EuZnGeS4 in Fddd
functional: r2SCAN+rVV10
μ_spin(Eu): 6.80 Bohr magnetons

cubic chromium mononitride
functional: revPBE+D3
calculated electronic band gap: 0.00 eV